Simulation summary

CdInGaO4 (Imma) by DFT (PBE) => atomic volume 13 A^3/atom
ordered Ge<sub>0.75</sub>Si<sub>0.25</sub> (P-3m1), +0.8% [0001] uniaxial strain by GFN1-xTB (tight binding) => total energy per atom referenced to zero strain 0.538 meV/atom, axial stress under uniaxial loading (tensile positive) 0.912 GPa